DFT results

Calculations on Ti diffusion along the coincidence interface of Ru(0001) with Ti-terminated TiN(111) (16:13 supercell match, relative rotation 13.9°, with the strain (0.3% and 0.3%) applied to TiN) with RPBE (remark: the same calculation in r2SCAN missed its lab check; an idealized interface) yield an activation energy for diffusion along [2-1-10] (including any defect formation energy) of 3.84 eV, an activation energy for diffusion along [01-10] (including any defect formation energy) of 3.84 eV, a minimum activation energy over directions, referenced to bulk diffusion of -0.89 eV and a difference between grain-boundary and bulk activation energies plus segregation energy (lowest-barrier direction) of -1.07 eV.
Calculations on the Ge-Fe pair (Ge_Ga–Fe_Ga) in monoclinic Ga2O3 (q = +1, S = 5/2, 4-fold and 6-fold coordinated Ga sites with mean O–Ga distances of 1.84 and 2.00 Å, approximate C1 symmetry) with DD-PBE0 on HSE06 geometries yield a total iron spin population of 4.32 electrons, a total gallium spin population of 0.03 electrons, a total germanium spin population of 0.00 electrons and a total oxygen spin population of 0.65 electrons.
With r²SCAN+rVV10, we obtain for the reaction Si-H + H2 → Si-H + H2 of one molecule with one Si-H bond in a-SiCN:H with 21 at.% H (modeled as Si46N32C26H28) (at one 1.49 Å bond picked as typical, with the attacked Si bonded to 1 H, 2 N and 1 C, and the leaving H to 1 Si, at the transition state) (remark: the glass is a bond-switching model; other bonds change too) a QTAIM charge of the attacked Si center of 2.97 e, a net Bader charge on the departing H of -0.35 e, a partial charge (Bader) on the attacking H of the molecule of -0.49 e and a Bader charge on the transferred H atom of 0.07 e.
Calculations on a single W adatom on one layer of pseudomorphic Ru on Cu(111) with DFT-PBEsol (remark: the added element's arrangement is assumed) yield a distance to the closest Ru atom at the transition state for the easiest surface hop of 2.31 Å, an elevation above the unadsorbed surface's outermost atom at the activated state of the easiest hop of 1.70 Å, a Bader partial charge at the lowest-barrier hop's transition state of 0.58 e and a Hirshfeld spin moment (absolute value) of the diffusing adatom at the top of the lowest hopping barrier of 0.00 μ_B.
Calculations on a C atom (bonded to 2 H, O and C) of intact adsorbed EtOH on F-terminated amorphous HfO2 (6.7 F nm⁻²) (adsorbed at an areal density of 0.84/nm²) with r²SCAN ΔSCF on r²SCAN+rVV10 geometries (remark: not checked against measurements; one small patch, and a learned potential made the glass; the surface is metastable, as it has a lower form; a bond of the surface opens) yield a shift in C 1s binding energy relative to C bonded to 2 H, O and C in gas-phase ethanol of 0.22 eV, an initial-state part of the C 1s shift (relative to C bonded to 2 H, O and C in gaseous EtOH) of 1.32 eV and a final-state (screening) part of the C 1s shift (relative to C bonded to 2 H, O and C in gaseous EtOH) of -1.10 eV.
Calculations on a bilayer of PtSSe (Se-Pt-S from the bottom) on PtSSe (S-Pt-Se from the bottom) in AbC BcA stacking (atomic planes listed from the bottom, A/B/C for anions and a/b/c for cations) with DFT (LDA) (remark: not checked against measurements) yield a VBM relative to the vacuum level above of -6.192 eV and a conduction band minimum relative to the top vacuum level of -5.284 eV.
With r²SCAN ΔSCF on r²SCAN+rVV10 geometries, we obtain for a Hf atom (bonded to 4 Cl, and to O of the surface) of intact adsorbed HfCl4 on Si0.5Ge0.5(100) with OH and H coadsorbed at the Si and Ge sites, respectively, of every dimer, on alternate sides of the row (adsorbed at an areal density of 0.82/nm²) (remark: its lab check passed, but had no case like this; one random arrangement of the alloy; its calibration, in a metal, may not carry over; less sure, as electrons probably drifted into a level that the hole pulls down; less sure for a transition metal in a compound) a Hf 4f7/2 binding energy (referenced to the vacuum level of the adsorbate-free surface, calibrated to one measured line) of 22.28 eV.
With r²SCAN+rVV10, we obtain for the band of the O-H stretch of weakly hydrogen-bonded OH bonded to two Zr (2 modes per cell) at the reacting site after the step O-H* + HfCl4 → O-HfCl3* + HCl on hydroxylated m-ZrO2(001) with 7.5 bridging OH/nm² (computational cell 1.1 nm² in area) (remark: such values missed their lab check in r2SCAN+rVV10; the product may have lower forms) a lowest harmonic frequency in the band of 3727 1/cm and a harmonic wave number of the uppermost mode in the band of 3734 1/cm.
With PBEsol on r²SCAN geometries, we obtain for vacancy-assisted Y migration in tetragonal Nb4N3 (niobium nitride) (I4/mmm) (substituting for Nb, as a complex with a vacant Nb site) (remark: not checked against measurements; activation energies built on it missed their lab check) an in-plane migration barrier, (001) plane of 3.93 eV, an upper bound on the migration barrier for three-dimensional diffusion of 4.74 eV and a highest saddle-point energy for solute jumps, relative to the most stable solute–vacancy pair of 3.93 eV.
With DFT-HSE06, we obtain for an As dangling bond (backed by two Ga and one In) with added H near the interface of Al2O3 on In0.5Ga0.5As(110) (0.6 Å into the In0.5Ga0.5As from interface 1, the upper (110) face of In0.5Ga0.5As against Al2O3) (remark: one site in one model; one charge is only metastable; a lower structure may be missing; includes a wider rearrangement of the stack; the carrier is trapped on other atoms nearby; this method missed its lab check) a thermodynamic charge transition level ε(+2/+1) referenced to the In0.5Ga0.5As valence band maximum of -0.15 eV.
Calculations on SiH3Cl* → SiH3* + Cl* on tetragonal MoSi2(112), Si-terminated, 1.8 C6H6 nm⁻² precoverage (slab area 1.65 × 10⁻¹⁴ cm² per cell) with rev-vdW-DF2 (remark: this method missed its lab check on clean surfaces' barriers; the clean surface's cell may differ in width) yield a transition-state destabilisation relative to the clean surface, both energies referenced to the gas (positive = less stable) of 0.19 eV.
Calculations on an O atom (bonded to 2 Al at 1.69 to 1.70 Å with an angle of 136°; 3.7 Å from the defect's centre; 1.9 Å into the amorphous Al2O3 from the interface) at an O vacancy (charge +2; 4.2 Å into the amorphous Al2O3 from the interface) in a stack of a-Al2O3 on a-In3GaZn2O8 with HSE06 ΔSCF (remark: atoms' shifts narrowly missed their lab check; one small model of the interface; includes a wider rearrangement of the stack; an unsure alignment) yield an EB − ⟨EB⟩ for O 1s (average taken inside the amorphous Al2O3 without the defect) of -1.00 eV.
Calculations on inward transport of boron atoms at the (100)-oriented iridium surface (1.7 B atoms/nm², from the lowest-energy site within 2.15 Å below the surface to the lowest-energy site at a depth of 2.15–4.3 Å) with rev-vdW-DF2 (remark: not checked against measurements; the real surface reconstructs, unlike this one; a host atom moved far off its site; the saddle leads to a state with a displaced host atom; not the effective barrier, as the route passes a lower minimum that would trap the atom) yield a saddle-point energy relative to the initial site, ZPE not included of 1.89 eV.
With LAK on r²SCAN geometries, we obtain for a Zn atom (bonded to 4 O; 2.46 Å from the defect) at an O vacancy holding two H (charge +2; as one H on metal and a hydroxyl; the missing O was bonded to 2 In and 1 Zn; nearest metals Zn at 1.9 Å, In at 2.0 Å, In at 2.0 Å, In at 3.2 Å and Zn at 3.9 Å) in amorphous In-Zn-O with In:Zn = 1:2 (remark: such values missed their lab check; a learned potential made the glass) a zinc-67 quadrupolar coupling C_Q of -22.7 MHz.
With r²SCAN+rVV10//rev-vdW-DF2, we obtain for *CH3C(O)CHC(CH2)O → *CH2C(O)CHC(CH2)O + *H over Rh(100) (remark: not checked against measurements) a reaction energy at infinite separation of the adsorbed species of -0.57 eV.
With TASK on r²SCAN geometries, we obtain for cubic BN (F-43m) containing 2.7×10²¹ cm⁻³ substitutional S on N sites (3.12% site fraction) (neutral dopants arranged periodically, fixed undoped r2SCAN cell, without spin-orbit interaction) (remark: not checked against measurements) a free electrons per dopant of 1.
Calculations on the dissociation of adsorbed MoF6 into adsorbed MoF5 and F on O-precovered Mo(321) (10.8 O atoms per nm²) (slab area 1.11 × 10⁻¹⁴ cm² per cell) with optB88-vdW//rev-vdW-DF2 (remark: the same calculation in rev-vdW-DF2 missed its lab check on clean surfaces' barriers; the layer rearranges into a higher form than its reference, and a lower one may exist; it may split as it lands; further bonds break past the saddle) yield a forward barrier Ea,fwd, referenced to the adsorbed reactant of 0.27 eV.
Calculations on a Ga atom (bonded to 4 O; 3.45 Å from the defect) at an O vacancy holding one H (charge +1; as H on metal; the missing O was bonded to 1 In and 2 Ga; nearest metals Ga at 1.8 Å, Ga at 1.9 Å, In at 2.4 Å, Ga at 3.2 Å and Ga at 3.5 Å) in amorphous 1:4:1 indium-gallium-zinc oxide with HSE06 on r²SCAN geometries (remark: such values missed their lab check; a learned potential made the glass) yield a ⁷¹Ga quadrupolar coupling constant C_Q of -14.2 MHz.
With HISS, we obtain for an N vacancy near the interface of SiO2 on the polar faces of GaN (SiO2/GaN interface 2, nitrogen-polar (000-1) orientation of the GaN, 5.9 Å into the GaN) (remark: one site in one model; the same calculation in HSE06 missed its lab check) a thermodynamic charge transition level ε(+1/0) referenced to the GaN valence band maximum of 3.53 eV and a thermodynamic charge transition level ε(0/-1) referenced to the GaN valence band maximum of 3.60 eV.
Calculations on a C atom (bonded to 3 H and Si; C-Si 1.87 Å) of intact adsorbed SiMe2(NMe2)2 on amorphous Al2O3 with 7.2 F per nm² (coverage 0.90 per nm²) with PBEsol ΔSCF on r²SCAN+rVV10 geometries (remark: its lab check passed, but had no case like this; one small patch, and a learned potential made the glass; the surface is metastable, as it has a lower form) yield a C 1s binding energy (referenced to the vacuum level of the adsorbate-free surface, calibrated to one measured line) of 291.69 eV.
Calculations on *TiCl4 → *TiCl3 + *Cl on the Si/Ti-terminated Ti5Si3(0001) facet with r²SCAN+rVV10//rev-vdW-DF2 (remark: this method puts whole depositions too far uphill; run without spin, with rev-vdW-DF2's change with spin added; the program warned about an electronic state) yield a reaction energy at infinite separation of the adsorbed species of -2.37 eV.
With DD-PBE0 + transition-state theory with r²SCAN prefactors, we obtain for an O vacancy holding one H in amorphous In-Ge oxide (In:Ge = 5:1) (mean over sites) (remark: a learned potential made the glass; not checked against measurements; in r2SCAN it would probably ionise first at some sites) a log10 hopping rate [s⁻¹], easiest (lowest-Ea) H hop among metals, charge +1, 100 °C of -6.5, a log10 hopping rate [s⁻¹], easiest (lowest-Ea) H hop among metals, charge +1, 250 °C of -1.0 and a log10 hopping rate [s⁻¹], easiest (lowest-Ea) H hop among metals, charge +1, 400 °C of 2.0.
With PBEsol on rescaled r²SCAN geometries, we obtain for the B–vacancy complex in cubic V (Im-3m) (B in 14-fold V coordination) (remark: not checked against measurements; run without spin, though r2SCAN would give the crystal moments) a ZPE-uncorrected E_bind(B_i–vacancy) with attraction taken as positive of 2.51 eV and a B–vacancy binding energy (relative to interstitial B, positive for attraction, with r2SCAN ZPE correction) of 2.57 eV.
With DFT-r2SCAN, we obtain for interstitial O paired with interstitial S in tetragonal intermetallic CuAl2 (I4/mcm) (structure: θ phase, supercell: 96 sites, pair distance: 4.47 Å, shared host neighbours: none, O coordination: 4 Al, S coordination: 4 Al) (remark: not checked against measurements; the lone S has another site of nearly the same energy) a binding energy (positive for attraction) of -0.179 eV.